Simulation summary

r2SCAN gives Ag3AuSb4Te4 (Cm) a N(E) within ~0.4 eV of E$_F$ of 0.217 states/eV per atom, a maximum zone-centre phonon frequency ω$_{max}$ of the modelled cell of 175.5 1/cm and an AgSbTe–AuSbTe mixing energy (C2/m endmembers as reference) of 3.641 meV per atom.

r2SCAN gives a neutral N-site vacancy in LaZrN$_2$ (#166) (28 atoms per supercell) a N(E) within ~0.4 eV of E$_F$ of 0.307 states/eV per atom.

r2SCAN+rVV10 predicts that a Ru dopant on a Mn site in Cu2Sb-type manganese aluminum germanide (#129) (1/8 substitution) has a N(E) within ~0.4 eV of E$_F$ of 0.388 states/eV per atom, a spin polarization near the Fermi level of 11.97 %, a net spin magnetic moment per cell of 17.36 μ_B and a maximum local spin moment of 2.783 μ_B.

rVV10 gives a neutral Pd-site vacancy (5-fold site) in Pd$_5$Sn$_7$ (#107) (36 atoms per supercell) a N(E) within ~0.4 eV of E$_F$ of 0.381 states/eV per atom.